Q: What does r²SCAN+D3(BJ)-ATM give for a neutral F vacancy in LuF3 (No. 221) (32-atom supercell)?
A: The total spin moment per cell is 1 Bohr magnetons.

Task: estimate the TM result for a neutral Ba vacancy (next to 2 Ge, 3 I and 1 Te) in Ba4GeTeI2 (No. 10) (32-atom supercell) (remark: doubtful: the run may have ended in a false, metastable or unconverged electronic or spin state).
Answer: total spin moment per cell 0.001 Bohr magnetons and maximum site-projected spin moment 0.041 Bohr magnetons

Task: estimate the DD-r²SCANH result for Si replacing N in Zr2N2Se (No. 194) (1-in-16 replacement) (remark: doubtful).
Answer: total spin moment per cell 1 Bohr magnetons

Task: estimate the DFT-r2SCAN result for a neutral Co-on-Zr antisite in ZrCo2Zn (Fm-3m) (32-atom cell) (remark: doubtful: two programs disagree under PBEsol).
Answer: total spin moment per cell 6.241 Bohr magnetons

Q: What does DFT-PBEsol give for In substituting for Zn in ZnCdTe2 (R3m) (1 in 7) (remark: doubtful)?
A: The total spin moment per cell is 0.235 Bohr magnetons and the maximum site-projected spin moment is 0.030 Bohr magnetons.

Task: estimate the r²SCAN+D3(BJ) result for Pt replacing Bi (site 2 of 3) in tsumoite (BiTe) (1-in-18 replacement) (remark: doubtful: the moment doesn't fit the electron count, so bands are partly filled on this k-mesh).
Answer: total spin moment per cell 1.221 Bohr magnetons and maximum site-projected spin moment 0.324 Bohr magnetons

Q: What does DFT-r2SCAN give for Rh substituting for Pt in Fr2PtH2 (I4/mmm) (1 in 5)?
A: The total spin moment per cell is 1 Bohr magnetons.

Q: What does DFT (LDA) give for Bi replacing Pb in 4H-PbI2 (doped with 12.5% bismuth) (remark: doubtful: the moment doesn't fit the electron count, so bands are partly filled on this k-mesh)?
A: The total spin moment per cell is 0.553 Bohr magnetons and the maximum site-projected spin moment is 0.252 Bohr magnetons.

Q: What does RS-DDH give for Sb substituting for Pt in PtS2O8 (C2/m) (1 in 4)?
A: The total spin moment per cell is 1 Bohr magnetons and the maximum site-projected spin moment is 0.373 Bohr magnetons.

Q: What does r²SCAN+D3(BJ) give for a neutral Ga vacancy in Mg2Ga2S5 (No. 164) (36-atom supercell)?
A: The total spin moment per cell is 3 Bohr magnetons.

Q: What does DFT (LDA) give for a neutral N vacancy (next to 3 Ge and 1 Si) in ZrGe4SiN8 (No. 160) (28-atom supercell) (remark: doubtful)?
A: The total spin moment per cell is 0.356 Bohr magnetons and the maximum site-projected spin moment is 0.031 Bohr magnetons.

Task: estimate the DFT (LDA) result for Zr replacing Ag in chalcopyrite AgInS2 (1-in-10 replacement) (remark: doubtful: the moment doesn't fit the electron count, so bands are partly filled on this k-mesh).
Answer: total spin moment per cell 1.991 Bohr magnetons and maximum site-projected spin moment 1.012 Bohr magnetons

Task: estimate the DFT-PBEsol result for a neutral Ti-on-K antisite defect (site 1 of 2) in K2TiWN4 (No. 82) (40-atom supercell).
Answer: total spin moment per cell 3 Bohr magnetons and maximum site-projected spin moment 1.463 Bohr magnetons

Task: estimate the DFT-r2SCAN result for Bi substituting for S (site 2 of 2) in La2S3 (C2/m) (16.7% Bi).
Answer: total spin moment per cell 1 Bohr magnetons and maximum site-projected spin moment 0.561 Bohr magnetons

Task: estimate the r²SCAN+rVV10 result for W replacing Ti in geikielite (MgTiO3) (1-in-8 replacement).
Answer: total spin moment per cell 2 Bohr magnetons

Task: estimate the DFT-PBEsol result for a neutral Ge vacancy in La2GeS5 (No. 55) (32-atom supercell) (remark: doubtful).
Answer: total spin moment per cell 0.222 Bohr magnetons and maximum site-projected spin moment 0.051 Bohr magnetons

Task: estimate the optB88-vdW result for As replacing S in Hg3SSeTe (No. 44) (1-in-5 replacement) (remark: doubtful).
Answer: total spin moment per cell 0.464 Bohr magnetons and maximum site-projected spin moment 0.059 Bohr magnetons

Task: estimate the DFT-r2SCAN result for Bi replacing Se in SrLaAsSe (No. 160) (1-in-7 replacement) (remark: doubtful).
Answer: total spin moment per cell 1 Bohr magnetons

Task: estimate the DFT-PBEsol result for Co replacing Fe in Cs2RbFeF6 (No. 225) (1-in-4 replacement).
Answer: total spin moment per cell 19 Bohr magnetons and maximum site-projected spin moment 4.040 Bohr magnetons

Task: estimate the mBEEF result for Sb substituting for Si in ZnSiO3 (Ibam) (1 in 8).
Answer: total spin moment per cell 1 Bohr magnetons and maximum site-projected spin moment 0.224 Bohr magnetons

Q: What does DFT (LDA) give for a neutral Os-on-Li antisite defect (6-fold site) in Li4OsH6 (No. 167) (44-atom supercell) (remark: doubtful: the moment doesn't fit the electron count, so bands are partly filled on this k-mesh)?
A: The total spin moment per cell is 0.897 Bohr magnetons and the maximum site-projected spin moment is 0.419 Bohr magnetons.

Task: estimate the DFT-PBEsol result for a neutral Co-on-Rh antisite defect in TaMoRh3Co3 (No. 187) (24-atom supercell) (remark: doubtful).
Answer: total spin moment per cell 2.546 Bohr magnetons

Task: estimate the DFT-HSE06 result for a neutral vanadium-on-Ti antisite defect in TiTaV2O6 (No. 146) (40-atom supercell) (remark: doubtful).
Answer: total spin moment per cell 23 Bohr magnetons and maximum site-projected spin moment 2.557 Bohr magnetons

Q: What does DFT-r2SCAN give for a neutral P vacancy in NaAlPH (No. 186) (72-atom supercell) (remark: doubtful)?
A: The total spin moment per cell is 0.500 Bohr magnetons and the maximum site-projected spin moment is 0.014 Bohr magnetons.

Task: estimate the LDA+U result for Ti replacing Sb in KSbO3 (No. 227) (1-in-8 replacement).
Answer: total spin moment per cell 1 Bohr magnetons and maximum site-projected spin moment 0.123 Bohr magnetons

Q: What does TASK give for a neutral P vacancy (site 2 of 3) in Ga6P3As2Sb (No. 6) (24-atom supercell) (remark: doubtful)?
A: The total spin moment per cell is 0.333 Bohr magnetons and the maximum site-projected spin moment is 0.044 Bohr magnetons.

Q: What does mBEEF give for a neutral H interstitial in Tl2HgSiTe4 (I-42m) (32-atom cell)?
A: The total spin moment per cell is 0.998 Bohr magnetons and the maximum site-projected spin moment is 0.198 Bohr magnetons.

Q: What does vdW-DF give for Ni replacing Co in AuCoS2 (No. 166) (1-in-7 replacement) (remark: doubtful)?
A: The total spin moment per cell is 0.259 Bohr magnetons and the maximum site-projected spin moment is 0.133 Bohr magnetons.

Q: What does DFT-r2SCAN give for a neutral Mn vacancy in NaCuMnSe2 (No. 8) (30-atom supercell) (remark: doubtful: the moment doesn't fit the electron count, so bands are partly filled on this k-mesh)?
A: The total spin moment per cell is 4.574 Bohr magnetons and the maximum site-projected spin moment is 4.150 Bohr magnetons.

Task: estimate the DFT-r2SCAN result for a neutral interstitial H atom in MgFeCr3AlO8 (No. 160) (28-atom supercell) (remark: not the ground state).
Answer: total spin moment per cell 25 Bohr magnetons and maximum site-projected spin moment 3.237 Bohr magnetons

Q: What does r²SCAN+rVV10 give for Cd substituting for Au in Na3AuO2 (P42/mnm) (1 in 8)?
A: The total spin moment per cell is 1 Bohr magnetons and the maximum site-projected spin moment is 0.140 Bohr magnetons.

Task: estimate the GAM result for S replacing O (site 1 of 4) in vesignieite BaH2Cu3V2O10 (No. 12) (1-in-20 replacement) (remark: not the ground state; doubtful: the moment doesn't fit the electron count, so bands are partly filled on this k-mesh).
Answer: total spin moment per cell 1 Bohr magnetons and maximum site-projected spin moment 0.325 Bohr magnetons